Task: estimate the ωB97X-D3(BJ) result for gaseous BaBr⁺ (singlet, cation of: barium monobromide).
Answer: zero-point energy 0.016 eV and harmonic wavenumber 264 cm-1

Q: What does transition-state theory on HSE06-D3(BJ)//r2SCAN+rVV10 with a CCSD(T) cluster correction give for the etch step (*N)2(*NH)SiCl + HF(g) + HF(g) → (*N)2(*NH)SiF + HCl(g) + HF(g) (HF replacing Cl, with a second HF as the proton's relay) on β-Si3N4(0001) with 6.0 Cl and 6.0 NH per nm² (1.50 nm² cell) (remark: r2SCAN+rVV10 missed its lab check on barriers)?
A: The log10 of the rate constant of crossing the barrier in s⁻¹ (from the adsorbed state, 25 °C) is -21.7, the log10 of the rate constant of crossing the barrier in s⁻¹ (from the adsorbed state, 250 °C) is -8.1 and the log10 of the rate constant of crossing the barrier in s⁻¹ (from the adsorbed state, 600 °C) is -0.9.

Q: What does RPBE//rev-vdW-DF2 give for the reaction (MeCp)* → cyclo[C(CH2)CHCHCHCH]* + H* on Rh(111)?
A: The activation barrier from the adsorbed reactant is 0.56 eV.

Q: What does rev-vdW-DF2 give for 1,3-cyclohexadiene on Ir(211) (1.09 nm² cell, chd: 1,3-cyclohexadiene)?
A: The work function (0.9 per nm²) is 4.59 eV, the mean Bader charge per adsorbate (0.9 per nm²) is -0.03 e, the work function (1.8 per nm²) is 4.07 eV, the mean Bader charge per adsorbate (1.8 per nm²) is -0.10 e, the work function (2.7 per nm²) is 3.77 eV and the mean Bader charge per adsorbate (2.7 per nm²) is -0.16 e.

Q: What does ωB97M-V/SMD//B3LYP-D4 give for the aqueous cleavage of the Si-O bond of SiF3-OSiH3 (a cluster model of SiO2) by H3PO4 with H3O⁺ (3 further explicit waters, etchant at 1 mol/L, its parts already together, associative path) (remark: this method missed its lab check)?
A: The Gibbs energy of the reactant complex relative to the separated reactants (25 °C) is 23.3 kJ/mol, the Gibbs energy of the first transition state relative to the separated reactants (Si-O forms, 25 °C) is 33.3 kJ/mol, the Gibbs energy of the first intermediate relative to the separated reactants (adduct, 25 °C) is 15.1 kJ/mol, the Gibbs energy of the second transition state relative to the separated reactants (H transfer, 25 °C) is 38.4 kJ/mol, the Gibbs energy of the second intermediate relative to the separated reactants (adduct, 25 °C) is 36.1 kJ/mol and the Gibbs energy of the product complex relative to the separated reactants (25 °C) is 26.1 kJ/mol.

Task: estimate the r2SCAN on HSE06 geometries result for a Zn antisite on the Ga site neighboring a Zn antisite on the Ga site (Zn_{Ga}–Zn_{Ga}) in InGaZnO4 (IGZO) (space group P2/m) (Ga and Zn ordered in rows, charge 0, spin 1, about C2h symmetry, nucleus: Zn with 5 O at 1.96 to 2.20 Å, 2.04 Å from the atom with the most spin, mean of 4 alike).
Answer: quadrupole coupling eQVzz/h of ⁶⁷Zn 12.3 MHz and net spin on the atom (in its Voronoi cell) 0.009 electrons

Task: estimate the ωB97M(2)//PBE0-D3(BJ) result for the gas-phase reaction ZnMeEt → ZnEt + Me (remark: the same calculation in ωB97M-V missed its lab check).
Answer: bond dissociation enthalpy at 298 K 310.3 kJ/mol

Task: estimate the r2SCAN result for an O atom (bonded to 3 In and 1 Zn at 2.12 to 2.29 Å) in amorphous oxide of In and Zn in the atomic ratio 5:1 (defect-free, quenched sample 2) (remark: such values missed their lab check; a learned potential made the glass; the sign means little, as η is near 1).
Answer: quadrupole coupling C_Q of ¹⁷O -3.77 MHz and field-gradient asymmetry η 0.93

Q: What does scalar-relativistic LDA give for an isolated pair of neutral Ar and Ba atoms (lowest electronic state found, relative to the separate atoms) (remark: not checked against measurements)?
A: The interaction energy (3.25 Å apart) is 0.037 eV, the interaction energy (3.5 Å apart) is 0.002 eV, the interaction energy (3.75 Å apart) is -0.019 eV and the interaction energy (4 Å apart) is -0.031 eV.

Task: estimate the r2SCAN result for antipolar orthorhombic (Pbca) Hf0.5Zr0.5O2 doped with 6.25 cat.% Ge (clamped to the polar phase's (111) plane at +2% biaxial strain, in its own lowest orientation, one quasi-random Hf15Zr15Ge2O64 cell) (remark: not checked against measurements).
Answer: energy relative to the polar Pca21 film 47.5 meV per formula unit

Q: What does a collision-limit estimate on PBE0-D3(BJ) give for the gas-phase reaction BCl2(NHEt) → BCl2 + NHEt (remark: not checked against measurements)?
A: The log10 of an upper bound on the high-pressure rate constant in s⁻¹ (200 °C) is -39.3, the log10 of an upper bound on the high-pressure rate constant in s⁻¹ (300 °C) is -29.0 and the log10 of an upper bound on the high-pressure rate constant in s⁻¹ (400 °C) is -21.8.

Task: estimate the DD-PBE0 on r2SCAN geometries result for an added Bi atom in a-Si3N4 (charge +3, Fermi level at mid-gap, mean over cells' lowest sites) (remark: not checked against measurements; a learned potential made the glass; the guest binds to a flaw of the glass in some cells).
Answer: solution energy (against a free Bi atom) 2.35 eV

Q: What does transition-state theory on r2SCAN+rVV10 give for the reaction Si-C + NH3 → Si-NH2 + H-C of one molecule with one Si-C bond in a-SiOC (9 at.% C, H-free, Si42C10O64 supercell) (at one 1.97 Å bond picked as typical, with the attacked Si bonded to 3 O and 1 C, and the leaving C to 4 Si at angles of 100°, 110° and 111° to the bond) (remark: not checked against measurements; the glass is a bond-switching model; other bonds change too; may be several orders of magnitude too high; includes the molecule's move from another atom, where it may react more easily; rough, as the saddle's unstable mode wasn't resolved; no tunnelling or back reaction)?
A: The log10 of the rate constant in s⁻¹ (once the molecule is beside the bond, 25 °C) is -20.6.

Q: What does r2SCAN+rVV10//rev-vdW-DF2 give for the reaction Mo(CH2CHCCH2)* → Mo* + CH2CHCCH2* on Mo(110) (remark: this method puts whole depositions too far uphill; a bond is so stretched that an adsorbate may be little more than its pieces)?
A: The reaction energy (each species adsorbed separately) is -0.37 eV.

Q: What does ωB97M-V//r2SCAN+rVV10 give for an inhibitor layer of 1,2,4-triazole (bound by triazole + OH* → C2H2N3* + H2O) on amorphous SiO2 with 4.1 OH per nm² (1.45 nm² cell) (remark: r2SCAN+rVV10 missed its lab check on layers' densities and losses; one patch of a glass that a learned potential made; the slab has a lower form; this layer may not form)?
A: The reaction energy per added molecule (from 0 to 0.7 per nm²) is 0.09 eV, the reaction energy per added molecule (from 0.7 to 1.4 per nm²) is 0.59 eV, the reaction energy per added molecule (from 1.4 to 2.1 per nm²) is 0.28 eV and the reaction energy per added molecule (from 2.1 to 2.8 per nm²) is 0.55 eV.

Task: estimate the transition-state theory on ωB97M-V//r2SCAN+rVV10 result for AsH3 adsorbed on dimerized (100) face of Si0.5Ge0.5 (2×1 reconstruction, every dimer atom singly Cl-terminated) (1.22 nm² cell, gas at 10 Pa) (remark: not checked against measurements; one random arrangement of the alloy).
Answer: log10 of the equilibrium fractional coverage by the intact molecule, ignoring reactions (250 °C) -8.8